HSE06 on r²SCAN geometries gives the metal with the most spin at an O vacancy holding one H (charge 0; with one electron trapped on metals) in amorphous InGaZnO4 of low density (4.75 g/cm³) (remark: not checked against measurements; a learned potential made the glass; this method's Ga and In couplings were 30 to 70% too small in two measured radicals; the isotropic part lacks core polarization; such forms are almost never the stable ones; some sites may ionize in a larger cell) an isotropic ¹¹⁵In hyperfine coupling (mean over 9 sites where that is In) of 6281 MHz, a ¹¹⁵In isotropic hyperfine constant A_iso (lowest of the 9 sites at which that atom is In) of 4700 MHz, a ¹¹⁵In contact hyperfine constant (max over sites where that atom is In, N = 9) of 8192 MHz, a scatter (1σ) of the isotropic ¹¹⁵In hyperfine coupling (over 9 sites where that is In) of 1247 MHz, an isotropic ¹¹⁵In hyperfine coupling (mean over the 4 sites where it's bonded to 3 O) of 6800 MHz and an isotropic ¹¹⁵In hyperfine coupling (mean over the 3 sites where it's bonded to 4 O) of 5949 MHz.